We ran PBEsol+D3 on CsSnH2Br [Cm] and found that its calculated Eg^dir is 1.986 eV.

When Rh2As [Fm-3m] is calculated with HSE12, the volume is 15 Å^3/atom.